Task: estimate the r²SCAN+U result for the potassium strontium nickel fluoride K3SrNi2F9 (P-3m1, no. 164).
Answer: ab-plane hole mass 42 m_0

Task: estimate the r²SCAN+rVV10 result for CsIn7S9 (Pmmn).
Answer: effective mass of holes in the c direction 1.4 m_0, mh* along a 3.1 m_0 and mh* (∥ b) 8.2 m_0